DFT results

According to HSEsol, Ti₆PtAu [Pm-3] has a density of states within about 0.4 eV of the Fermi level of 0.763 states/eV per atom.

According to r²SCAN+D3(BJ)-ATM, the (100) surface of YInV2O8 [I-4m2] (10.5 Å film) has an ionization energy of 7.67 eV.

According to rVV10, Ta₂Te₃ [C2/m] has a formation energy of -0.26 eV per atom.

At the LDA level, the (110) surface of GeSiC [I41md] (14.2 Å film) shows an electron affinity of 5.09 eV.

According to PBEsol, a (11-20) slab of MnCoGe [P6₃/mmc] (film 6.0 angstroms in thickness) (remark: doubtful) has a spin polarisation near the Fermi level of -15.30 %.

According to PET-OMAD-S (machine-learned potential), Cd substituting for Ag (11-fold site) in YAg6Al4 [P-6m2] (1 in 18) has a substitution energy of 0.31 eV.

At the SevenNet-0 (machine-learned potential) level, a neutral calcium vacancy (V_Ca) in Ca₂Ir₂Al₃ [C2/m] (28 atoms per supercell, pure elements as reference) shows a formation energy of 2.27 eV.

At the rVV10 level, a two-dimensional structure of GeTiSe₃ [R-3] (layer number N = 1) shows a formation energy of -0.55 eV per atom.

At the BLYP level, a neutral lanthanum vacancy (V_La) in La₂Ag₄ZnGa₃ [P-4m2] (30 atoms per supercell, pure elements as reference) (remark: doubtful: it includes the strain energy of another functional's geometry) shows a formation energy of 2.77 eV.

At the LDA level, a two-dimensional structure of FePd₂O₆ shows a density of states within about 0.4 eV of the Fermi level of 0.421 states/eV per atom, a spin polarisation near the Fermi level of -96.08 % and a largest spin moment on one atom of 1.739 μB.

According to r2SCAN, a (001) slab of FeB-type lanthanum monosilicide [Pnma] (film 9.0 angstroms in thickness) has a density of states within about 0.2 eV of the Fermi level of 0.781 states/eV per atom.

At the vdW-DF-C09 level, a neutral S vacancy (site 2 of 3) in Ti3InS6 [P-3m1] (30-atom cell) shows a density of states within about 0.4 eV of the Fermi level of 0.533 states/eV per atom.

According to HSE12, Ag₃Te₂ [P-42₁m] has a density of states within about 0.2 eV of the Fermi level of 0.647 states/eV per atom.

At the PBEsol level, a (010) surface slab of La₂SnSe (roughly 12 angstroms thick, using the ordered phase's crystallographic axes) shows a work function of 2.94 eV.

At the TM level, indium at the lithium position (In_Li) in rhombohedral LN [R3c] (on 1 of 8 sublattice sites) (remark: doubtful: it includes the strain energy of another functional's geometry) shows a substitution energy of 4.31 eV.

At the LDA level, In8N4P2SbAs [P1] (remark: doubtful: it includes the strain energy of another functional's geometry) shows a formation energy of -0.01 eV per atom.

At the HSE06 level, a (100) slab of W₂B₃ [Imm2] (film 12.1 angstroms in thickness) shows a density of states within about 0.2 eV of the Fermi level of 0.197 states/eV per atom.

At the HSE06 level, VCoNi₂Si₅ [Imm2] (remark: doubtful: it includes the strain energy of another functional's geometry) shows a formation energy of -0.38 eV per atom.

At the r2SCAN level, a (010) slab of FeAuSb₄ [P2₁/c] (film 12.8 angstroms in thickness) (remark: doubtful) shows a work function of 4.27 eV.

At the HSE03 level, a (001) surface slab of Ag₄Cu₅ (parent-cubic {531} orientation, thickness of about 12 Å, with replacement of the outermost silver by aluminum) shows a work function of 4.27 eV.

At the AM05 level, a neutral barium antisite on the magnesium site (Ba_Mg) in Ba₂Mg₃Al [R-3m] (24 atoms/cell) shows a density of states within about 0.4 eV of the Fermi level of 0.793 states/eV per atom.

According to HSE06, PtPd₃Ag₂ [P2₁/m] (remark: doubtful: it includes the strain energy of another functional's geometry) has a formation energy of -0.06 eV per atom.

According to r2SCAN, selenium at the chlorine position (Se_Cl) in KCuFCl₂ [I4/mcm] (on 1 of 12 sublattice sites) has a lattice constant a of 7.109 Å, a lattice constant c of 7.871 Å, a mean distance from the doped site to its nearest neighbour of 2.345 Å and a change in volume per atom of 0.239 %.

According to PET-MAD-S 1.6 (machine-learned potential), a neutral Sn-on-Pt antisite in Pt2Pd8Sn [P-1] (33-atom cell, from the pure elements) has a formation energy of -1.78 eV.

According to r²SCAN+SOC, a (0001) slab of WCuAl [P3₁12] (film 10.6 angstroms in thickness) (remark: doubtful: it includes the strain energy of another functional's geometry) has a surface energy of 1.80 J/m².

According to PBEsol, BaZnAlSi₂ [I-4m2] has a density of states within about 0.4 eV of the Fermi level of 0.377 states/eV per atom.

At the SOGGA11 level, Al substituting for Si in Cu2SiSSe2 [Cmc21] (1 in 6) shows a calculated widest gap near the Fermi level of 0.681 eV and a calculated gap between filled and empty levels of 0.000 eV.

At the PBEsol+SOC level, GdOs₂ [P6₃/mmc] shows a calculated band gap of 0.00 eV.

According to r²SCAN+rVV10, a two-dimensional structure of MoVSeTe₃ [C2/m] (thickness of 2 layers) has a calculated band gap of 0.00 eV.

According to HSE06, a neutral germanium interstitial (Geᵢ) in Ba₉Ge₄O [C2/m] (28 atoms per supercell, pure elements as reference) (remark: doubtful: it includes the strain energy of another functional's geometry) has a formation energy of 0.15 eV.

At the BLYP level, a neutral nickel antisite on the niobium site (Ni_Nb) in NbNi₂Al [P6₃/mmc] (32 atoms per supercell, pure elements as reference) (remark: doubtful: it includes the strain energy of another functional's geometry) shows a formation energy of 1.07 eV.

At the EAM (force field) level, the (11-20) surface of ZrAuCu [P-6m2] (8.9 Å film) shows a surface energy of 1.35 J/m².